{"formula": "BaCa₆O(AsO₄)₄", "sg": "R3̄m", "xc": "r²SCAN", "remark": "has imaginary modes; without LO-TO splitting", "ω_max(Γ) [1/cm]": 886}